Relaxed structures from a DFT study of Te on Sb's site at the Ga core of the 90° Shockley partial in GaSb (F-43m)

They can include metastable forms and reference structures, such as a clean host or a free molecule. Learned potentials proposed many of the starting structures, and made any amorphous part.

The defect in the dipole's cell (Ga288Sb287Te, charge +1), relaxed in r2SCAN:
576
Lattice="21.2393 -21.3152 0.0118 23.7565 21.3152 -0.032 0 0 17.3492" pbc="T T T"
Sb 22.118 -18.206 0.013
Ga 24.593 -17.307 0.01
Sb 24.487 -14.652 0.008
Sb 16.973 -14.636 0.011
Ga 19.483 -13.749 0.013
Ga 26.954 -13.722 0.003
Sb 11.88 -11.097 0.021
Sb 19.444 -11.087 0.01
Sb 26.921 -11.081 0
Ga 21.954 -10.207 0.006
Sb 29.427 -7.567 -0.006
Sb 21.985 -7.547 0.007
Ga 24.493 -6.658 0.002
Ga 31.917 -6.703 0.016
Ga 9.3 -6.629 0.014
Ga 16.983 -6.649 0.003
Sb 31.965 -4.053 0.015
Sb 9.205 -3.964 0.013
Sb 24.611 -3.997 0.002
Ga 4.141 -3.103 0.015
Ga 19.66 -3.107 0.002
Ga 27.122 -3.099 -0.007
Sb 20.011 -0.459 0.003
Ga 1.222 0.451 0.033
Sb 22.857 3.106 -0.004
Sb 38.35 3.063 0.005
Sb 15.528 3.255 -0.009
Ga 25.382 4.013 -0.004
Ga 40.846 4.019 -0.01
Ga 18.011 4.066 -0.004
Sb 33.097 6.603 0.023
Sb 18.07 6.696 0.002
Sb 25.501 6.669 -0.003
Ga 28.023 7.548 0.002
Ga 35.628 7.521 -0.005
Ga 20.556 7.57 -0.005
Sb 20.575 10.215 0
Sb 28.062 10.211 -0.002
Ga 15.609 11.049 0.023
Ga 23.062 11.111 -0.009
Ga 30.579 11.094 0.012
Sb 23.021 13.765 -0.011
Sb 30.551 13.764 -0.006
Ga 18.054 14.575 -0.016
Ga 25.513 14.657 -0.013
Sb 25.404 17.313 -0.02
Ga 20.401 18.184 -0.017
Sb 3.765 -0.448 0.096
Ga 8.585 0.441 0.069
Ga 33.074 3.909 0.069
Sb 15.583 13.684 0.066
Ga 34.465 -3.262 0.188
Ga 15.023 0.688 0.309
Sb 34.985 -0.683 0.695
Ga 12.699 0.753 1.189
Sb 37.623 -0.657 1.918
Sb 13.229 -3.855 1.992
Sb 11.876 3.167 2.029
Sb 30.627 -11.102 2.143
Ga 13.168 -6.555 2.103
Ga 15.865 -3.061 2.147
Sb 31.103 -0.5 2.121
Ga 26.282 0.461 2.092
Ga 42.509 0.473 2.139
Ga 7.03 4.051 2.123
Ga 14.286 4.164 2.118
Ga 9.415 7.587 2.094
Sb 21.65 17.289 2.15
Ga 24.118 18.195 2.147
Sb 18.387 -18.191 2.179
Ga 20.876 -17.292 2.182
Sb 20.752 -14.64 2.177
Sb 28.19 -14.626 2.155
Ga 15.657 -13.796 2.18
Ga 23.244 -13.755 2.173
Sb 15.651 -11.107 2.172
Sb 23.201 -11.101 2.171
Ga 33.126 -10.287 2.158
Ga 10.622 -10.169 2.194
Ga 18.176 -10.21 2.181
Ga 25.691 -10.205 2.171
Sb 33.113 -7.662 2.164
Sb 25.716 -7.554 2.169
Sb 10.63 -7.469 2.179
Sb 18.214 -7.536 2.187
Ga 20.743 -6.66 2.178
Ga 28.209 -6.676 2.161
Sb 5.445 -3.973 2.194
Sb 20.869 -3.997 2.183
Sb 28.303 -4.02 2.162
Ga 38.003 -3.271 2.167
Ga 30.797 -3.157 2.186
Ga 23.396 -3.094 2.168
Ga 7.95 -3.029 2.216
Sb 16.415 -0.442 2.234
Sb 23.731 -0.445 2.151
Ga 5.067 0.46 2.248
Ga 18.915 0.457 2.206
Sb 4.593 3.102 2.169
Sb 19.154 3.11 2.17
Sb 26.638 3.107 2.151
Ga 36.934 3.858 2.167
Ga 21.653 4.006 2.169
Ga 29.209 3.967 2.16
Sb 29.296 6.642 2.162
Sb 36.884 6.568 2.156
Sb 21.765 6.66 2.166
Sb 14.354 6.77 2.165
Ga 31.841 7.503 2.205
Ga 16.851 7.567 2.172
Ga 24.264 7.564 2.166
Sb 16.855 10.197 2.187
Sb 24.303 10.223 2.164
Sb 31.867 10.198 2.178
Ga 19.332 11.09 2.169
Ga 26.808 11.115 2.164
Sb 19.29 13.735 2.169
Sb 26.783 13.778 2.16
Ga 21.763 14.637 2.16
Ga 29.291 14.678 2.165
Sb 23.771 20.853 2.158
Ga 35.587 -6.816 2.276
Sb 34.288 3.009 2.291
Sb 35.559 -4.185 2.376
Sb 7.66 -0.368 2.395
Ga 33.548 0.443 2.611
Te 12.691 -0.397 3.871
Ga 12.05 -3.09 4.239
Sb 41.225 -0.464 4.244
Ga 29.872 0.447 4.241
Ga 38.651 0.451 4.201
Ga 10.67 4.109 4.242
Sb 10.658 6.736 4.248
Sb 22.127 -18.202 4.349
Sb 16.97 -14.651 4.343
Sb 24.48 -14.655 4.343
Ga 19.482 -13.762 4.344
Ga 26.958 -13.768 4.337
Sb 19.448 -11.101 4.342
Sb 26.907 -11.123 4.335
Ga 29.388 -10.255 4.318
Ga 14.392 -10.165 4.331
Ga 21.956 -10.217 4.34
Sb 21.99 -7.558 4.339
Sb 29.381 -7.624 4.329
Sb 14.411 -7.467 4.305
Ga 31.88 -6.851 4.332
Ga 24.493 -6.659 4.335
Sb 31.88 -4.235 4.33
Sb 24.61 -4.003 4.331
Ga 19.63 -3.086 4.349
Ga 27.115 -3.109 4.327
Sb 27.384 -0.455 4.302
Ga 1.244 0.461 4.328
Sb 15.437 3.144 4.273
Sb 22.872 3.107 4.333
Sb 38.318 3.096 4.32
Sb 8.21 3.218 4.327
Ga 17.94 3.998 4.334
Ga 25.399 4.009 4.323
Ga 40.842 4.005 4.307
Sb 18.039 6.648 4.34
Sb 25.517 6.672 4.327
Ga 20.53 7.537 4.333
Ga 35.629 7.504 4.336
Ga 13.129 7.603 4.334
Ga 28.04 7.562 4.326
Sb 13.118 10.224 4.34
Sb 20.561 10.188 4.333
Sb 28.087 10.235 4.327
Ga 23.047 11.095 4.333
Ga 30.61 11.14 4.337
Sb 23.01 13.75 4.329
Sb 30.614 13.83 4.328
Ga 18.053 14.597 4.347
Ga 25.499 14.642 4.326
Sb 25.382 17.297 4.318
Ga 20.408 18.2 4.314
Ga 24.601 -17.302 4.351
Sb 11.881 -11.11 4.355
Ga 16.96 -6.615 4.354
Ga 9.383 -6.517 4.359
Sb 39.216 -4.072 4.362
Sb 17.054 -3.941 4.366
Sb 9.377 -3.797 4.361
Ga 4.109 -3.117 4.351
Sb 3.753 -0.459 4.353
Sb 19.993 -0.439 4.424
Ga 15.244 0.484 4.394
Ga 22.545 0.458 4.358
Sb 30.435 3.062 4.357
Sb 33.091 6.591 4.406
Ga 15.62 11.033 4.366
Sb 15.603 13.659 4.407
Ga 34.289 -3.29 4.542
Ga 33.057 3.895 4.467
Ga 8.771 0.643 4.655
Sb 33.8 -0.696 5.067
Ga 11.023 0.645 5.74
Sb 31.15 -0.672 6.261
Sb 37.664 -0.505 6.433
Ga 42.489 0.457 6.419
Sb 11.836 3.13 6.372
Ga 9.427 7.572 6.439
Sb 18.359 -18.203 6.513
Ga 20.857 -17.307 6.517
Sb 20.739 -14.651 6.517
Sb 28.189 -14.617 6.519
Ga 23.235 -13.768 6.515
Ga 15.704 -13.744 6.511
Sb 15.674 -11.073 6.495
Sb 23.19 -11.112 6.512
Sb 30.631 -11.107 6.484
Ga 33.116 -10.252 6.52
Ga 10.622 -10.176 6.523
Ga 18.196 -10.199 6.508
Ga 25.679 -10.222 6.502
Sb 25.697 -7.573 6.506
Sb 33.108 -7.627 6.529
Sb 10.629 -7.477 6.526
Sb 18.232 -7.536 6.504
Ga 20.756 -6.659 6.506
Ga 28.19 -6.713 6.5
Ga 13.164 -6.565 6.493
Sb 28.253 -4.07 6.503
Sb 5.421 -4.006 6.511
Sb 20.881 -4.001 6.503
Sb 13.222 -3.864 6.509
Ga 30.742 -3.273 6.479
Ga 37.961 -3.169 6.509
Ga 23.409 -3.101 6.502
Ga 7.911 -3.049 6.523
Sb 23.754 -0.453 6.514
Ga 26.262 0.478 6.492
Sb 4.593 3.115 6.509
Sb 19.128 3.096 6.508
Sb 26.619 3.121 6.503
Ga 14.315 4.017 6.476
Ga 21.642 3.992 6.497
Ga 29.169 4.005 6.496
Ga 37.04 3.988 6.526
Ga 7.04 4.064 6.523
Sb 14.33 6.662 6.484
Sb 21.759 6.652 6.501
Sb 29.28 6.669 6.505
Sb 36.951 6.656 6.503
Ga 16.819 7.529 6.511
Ga 24.262 7.548 6.496
Ga 31.817 7.542 6.541
Sb 16.843 10.169 6.532
Sb 24.3 10.208 6.498
Sb 31.858 10.223 6.516
Ga 19.326 11.06 6.502
Ga 26.806 11.096 6.497
Sb 19.298 13.705 6.5
Sb 26.773 13.758 6.492
Ga 21.761 14.644 6.496
Ga 29.277 14.65 6.493
Sb 21.654 17.301 6.488
Ga 24.125 18.207 6.487
Sb 23.798 20.869 6.463
Ga 35.595 -6.803 6.58
Sb 35.566 -4.173 6.649
Ga 15.82 -3.01 6.553
Sb 7.343 -0.431 6.609
Ga 4.857 0.455 6.553
Ga 18.678 0.458 6.578
Sb 34.52 3.061 6.636
Sb 16.062 -0.349 6.752
Ga 35.237 0.489 6.946
Sb 11.074 -0.429 8.235
Ga 30.137 0.45 8.543
Sb 14.443 -7.515 8.642
Ga 11.701 -3.022 8.575
Sb 27.551 -0.458 8.594
Sb 41.385 -0.466 8.626
Ga 38.902 0.436 8.553
Sb 30.473 3.091 8.636
Ga 10.687 4.081 8.56
Sb 10.65 6.708 8.603
Sb 22.119 -18.206 8.686
Ga 24.593 -17.308 8.686
Sb 24.488 -14.652 8.682
Sb 16.973 -14.636 8.685
Ga 19.483 -13.749 8.688
Ga 26.954 -13.721 8.675
Sb 11.88 -11.098 8.697
Sb 19.444 -11.087 8.685
Sb 26.92 -11.08 8.673
Ga 14.403 -10.196 8.668
Ga 21.954 -10.206 8.681
Ga 29.412 -10.212 8.653
Sb 29.427 -7.567 8.669
Sb 21.985 -7.546 8.682
Ga 24.493 -6.657 8.677
Ga 31.917 -6.703 8.69
Ga 9.298 -6.63 8.696
Ga 16.983 -6.648 8.675
Sb 31.965 -4.053 8.69
Sb 39.206 -4.101 8.654
Sb 9.204 -3.966 8.699
Sb 17.106 -3.986 8.672
Sb 24.611 -3.997 8.677
Ga 4.143 -3.102 8.694
Ga 19.658 -3.107 8.674
Ga 27.122 -3.099 8.668
Sb 20.008 -0.459 8.673
Ga 1.229 0.451 8.706
Ga 22.524 0.459 8.655
Sb 8.269 3.108 8.661
Sb 22.856 3.105 8.671
Sb 38.35 3.063 8.68
Sb 15.527 3.238 8.68
Ga 33.073 3.909 8.744
Ga 25.381 4.012 8.67
Ga 40.845 4.019 8.664
Ga 18.004 4.063 8.678
Sb 33.097 6.603 8.698
Sb 18.069 6.693 8.68
Sb 25.5 6.668 8.672
Ga 28.022 7.547 8.677
Ga 35.627 7.521 8.669
Ga 13.131 7.559 8.65
Ga 20.554 7.569 8.671
Sb 13.124 10.184 8.657
Sb 20.575 10.214 8.676
Sb 28.061 10.21 8.673
Ga 15.608 11.048 8.7
Ga 23.061 11.11 8.667
Ga 30.578 11.093 8.688
Sb 15.582 13.683 8.741
Sb 23.022 13.765 8.664
Sb 30.55 13.763 8.672
Ga 18.053 14.575 8.659
Ga 25.513 14.657 8.663
Sb 25.406 17.314 8.655
Ga 20.401 18.183 8.658
Sb 3.774 -0.446 8.77
Ga 8.598 0.434 8.754
Ga 34.465 -3.262 8.863
Ga 14.944 0.686 9.03
Sb 34.984 -0.683 9.37
Ga 12.661 0.669 10.03
Sb 37.623 -0.656 10.593
Sb 13.229 -3.867 10.687
Sb 11.88 3.157 10.701
Sb 28.189 -14.622 10.827
Ga 23.244 -13.755 10.848
Sb 15.65 -11.105 10.847
Sb 23.201 -11.1 10.845
Sb 30.627 -11.103 10.816
Ga 33.125 -10.287 10.833
Ga 25.69 -10.205 10.845
Sb 33.113 -7.662 10.839
Sb 25.715 -7.553 10.844
Ga 28.209 -6.676 10.835
Ga 13.17 -6.555 10.773
Sb 28.302 -4.02 10.837
Ga 38.003 -3.271 10.842
Ga 23.393 -3.094 10.841
Ga 15.858 -3.045 10.819
Sb 31.102 -0.499 10.796
Sb 23.728 -0.445 10.822
Ga 26.279 0.461 10.765
Ga 42.512 0.474 10.813
Sb 4.593 3.101 10.843
Sb 19.154 3.105 10.847
Sb 26.637 3.106 10.826
Ga 36.934 3.859 10.842
Ga 21.65 4.005 10.843
Ga 29.208 3.967 10.834
Ga 7.027 4.056 10.797
Ga 14.289 4.155 10.808
Sb 29.295 6.642 10.836
Sb 36.884 6.569 10.831
Sb 21.765 6.659 10.84
Sb 14.354 6.762 10.843
Ga 9.417 7.586 10.767
Ga 16.849 7.566 10.849
Ga 24.263 7.564 10.84
Sb 24.303 10.223 10.839
Ga 19.331 11.09 10.844
Ga 26.808 11.116 10.839
Sb 19.29 13.735 10.843
Sb 26.784 13.778 10.835
Ga 21.763 14.637 10.834
Ga 29.291 14.681 10.843
Sb 21.651 17.289 10.824
Ga 24.118 18.196 10.822
Sb 23.775 20.854 10.831
Sb 18.387 -18.19 10.853
Ga 20.877 -17.291 10.856
Sb 20.752 -14.639 10.852
Ga 15.656 -13.794 10.854
Ga 10.621 -10.167 10.869
Ga 18.175 -10.208 10.855
Sb 10.632 -7.469 10.857
Sb 18.211 -7.535 10.861
Ga 20.74 -6.659 10.852
Sb 5.451 -3.97 10.871
Sb 20.866 -3.995 10.857
Ga 30.796 -3.157 10.861
Ga 7.956 -3.023 10.909
Sb 16.418 -0.432 10.915
Ga 5.079 0.459 10.923
Ga 18.909 0.451 10.876
Ga 31.84 7.503 10.88
Sb 16.855 10.196 10.862
Sb 31.867 10.198 10.854
Ga 35.587 -6.815 10.951
Sb 34.287 3.009 10.966
Sb 35.559 -4.185 11.051
Sb 7.671 -0.36 11.087
Ga 33.547 0.443 11.286
Sb 12.672 -0.383 12.551
Ga 12.071 -2.976 12.904
Sb 41.227 -0.463 12.918
Ga 29.87 0.447 12.915
Ga 38.652 0.452 12.875
Sb 15.441 3.104 12.948
Ga 10.669 4.111 12.896
Sb 10.657 6.737 12.923
Sb 22.127 -18.202 13.024
Ga 24.602 -17.303 13.024
Sb 24.481 -14.655 13.017
Sb 16.969 -14.648 13.018
Ga 19.481 -13.76 13.018
Ga 26.958 -13.767 13.01
Sb 11.881 -11.109 13.03
Sb 19.446 -11.099 13.017
Sb 26.907 -11.122 13.009
Ga 29.389 -10.256 12.992
Ga 14.392 -10.161 13.006
Ga 21.955 -10.216 13.014
Sb 21.988 -7.556 13.014
Sb 29.381 -7.624 13.003
Sb 14.41 -7.467 12.98
Ga 31.88 -6.851 13.007
Ga 24.491 -6.659 13.01
Ga 16.957 -6.611 13.028
Ga 9.383 -6.503 13.033
Sb 31.88 -4.234 13.004
Sb 39.216 -4.071 13.036
Sb 24.608 -4.002 13.006
Sb 17.049 -3.938 13.037
Sb 9.409 -3.791 13.035
Ga 4.109 -3.116 13.025
Ga 19.624 -3.085 13.023
Ga 27.113 -3.109 13.001
Sb 3.754 -0.457 13.024
Sb 27.381 -0.455 12.977
Ga 1.246 0.461 13.001
Ga 22.546 0.456 13.031
Sb 22.873 3.106 13.006
Sb 30.434 3.062 13.031
Sb 38.319 3.097 12.994
Sb 8.204 3.229 12.999
Ga 17.927 3.99 13.007
Ga 25.398 4.008 12.998
Ga 40.842 4.007 12.982
Sb 18.038 6.642 13.014
Sb 25.516 6.672 13.001
Ga 20.527 7.535 13.007
Ga 35.628 7.505 13.011
Ga 13.128 7.604 13.008
Ga 28.039 7.562 13
Sb 13.119 10.225 13.014
Sb 20.561 10.186 13.007
Sb 28.087 10.235 13.001
Ga 15.62 11.034 13.04
Ga 23.046 11.094 13.008
Ga 30.609 11.142 13.012
Sb 23.01 13.75 13.004
Sb 30.618 13.831 13.003
Ga 18.054 14.597 13.021
Ga 25.499 14.642 13
Sb 25.382 17.297 12.992
Ga 20.409 18.201 12.988
Sb 19.998 -0.44 13.092
Ga 15.156 0.436 13.057
Ga 33.056 3.896 13.141
Sb 33.091 6.592 13.081
Sb 15.603 13.66 13.081
Ga 34.289 -3.289 13.216
Ga 8.78 0.663 13.36
Sb 33.799 -0.696 13.742
Ga 11.064 0.656 14.355
Sb 31.148 -0.672 14.935
Sb 11.821 3.139 15.042
Sb 37.665 -0.504 15.107
Ga 42.49 0.458 15.093
Ga 14.304 4.011 15.127
Ga 9.427 7.573 15.112
Sb 23.798 20.869 15.136
Sb 18.36 -18.203 15.187
Ga 20.857 -17.306 15.191
Sb 20.739 -14.65 15.191
Sb 28.187 -14.612 15.195
Ga 23.235 -13.767 15.189
Ga 15.703 -13.741 15.187
Sb 15.673 -11.069 15.172
Sb 23.19 -11.111 15.187
Sb 30.632 -11.106 15.159
Ga 33.116 -10.25 15.193
Ga 10.622 -10.172 15.197
Ga 18.196 -10.197 15.184
Ga 25.68 -10.223 15.177
Sb 25.697 -7.573 15.18
Sb 33.108 -7.625 15.203
Sb 10.632 -7.475 15.196
Sb 18.23 -7.534 15.178
Ga 20.754 -6.658 15.182
Ga 28.19 -6.714 15.174
Ga 13.166 -6.557 15.169
Sb 28.252 -4.07 15.177
Sb 5.423 -4.005 15.183
Sb 20.879 -4 15.177
Sb 13.217 -3.864 15.157
Ga 30.742 -3.273 15.153
Ga 37.961 -3.169 15.184
Ga 7.915 -3.051 15.178
Ga 23.407 -3.1 15.177
Ga 15.812 -3.013 15.228
Sb 23.752 -0.452 15.191
Ga 4.849 0.455 15.231
Ga 26.26 0.478 15.169
Sb 4.592 3.115 15.184
Sb 19.132 3.096 15.177
Sb 26.618 3.121 15.177
Ga 21.643 3.992 15.171
Ga 29.169 4.005 15.17
Ga 37.04 3.989 15.201
Ga 7.036 4.07 15.192
Sb 14.332 6.658 15.155
Sb 21.76 6.652 15.175
Sb 29.28 6.669 15.179
Sb 36.95 6.657 15.177
Ga 16.818 7.529 15.181
Ga 24.263 7.549 15.17
Ga 31.817 7.543 15.216
Sb 16.843 10.169 15.206
Sb 24.301 10.208 15.172
Sb 31.858 10.224 15.189
Ga 19.326 11.06 15.176
Ga 26.805 11.096 15.171
Sb 19.298 13.705 15.174
Sb 26.773 13.758 15.166
Ga 21.761 14.644 15.17
Ga 29.277 14.651 15.164
Sb 21.654 17.302 15.162
Ga 24.124 18.208 15.16
Ga 35.595 -6.802 15.254
Sb 35.566 -4.172 15.323
Sb 7.33 -0.435 15.281
Ga 18.694 0.456 15.25
Sb 34.52 3.062 15.31
Sb 16.095 -0.354 15.391
Ga 35.237 0.489 15.62
Sb 11.048 -0.424 16.863
Ga 11.7 -3.011 17.218
Ga 30.137 0.45 17.218
Ga 38.902 0.436 17.227
Ga 10.684 4.088 17.225
Ga 14.403 -10.192 17.347
Ga 29.412 -10.212 17.328
Sb 14.442 -7.511 17.318
Sb 39.206 -4.101 17.328
Sb 17.107 -3.987 17.343
Sb 27.552 -0.458 17.269
Sb 41.385 -0.466 17.3
Ga 22.526 0.46 17.335
Sb 8.266 3.113 17.331
Sb 30.473 3.092 17.31
Sb 10.65 6.714 17.28
Ga 13.132 7.561 17.317
Sb 13.125 10.186 17.329
